DFT results

Q: What does ωB97X-D3(BJ) give for the transition state of the gas-phase ligand exchange Hf(N(CH3)2)3Cp + AlCl3 → Hf(N(CH3)2)3Cl + AlCpCl2 (along the singlet reaction coordinate)?
A: The d(Al–C) of the forming bond is 2.33 angstrom and the Al–C Mayer bond order (forming bond) is 0.44.

Task: estimate the ωB97X-D3(BJ) result for the transition state for the gas-phase ligand-exchange reaction TaH(CH3)2Cl2 + AlH3 → TaH2(CH3)Cl2 + AlH2(CH3) (step 2 of 2 along the singlet reaction coordinate).
Answer: aluminum–carbon distance for the bond that the reaction forms 2.05 angstrom and MBO of the Al–C bond that forms in the reaction 0.72

Q: What does ωB97X-D3(BJ) give for the reactant complex of the gas-phase ligand exchange TaCp(CO)4 + AlH3 → TaH(CO)4 + AlH2Cp (spin singlet)?
A: The aluminum–carbon distance for the bond that the reaction forms is 4.20 angstrom and the MBO of the Al–C bond that forms in the reaction is 0.00.